- ZrO2 (Pca21), Li on Zr's site: r2SCAN displacement of the Li atom from the lattice site (charge +2) 0.56 Å, displacement of the Li atom from the lattice site (charge +1) 0.36 Å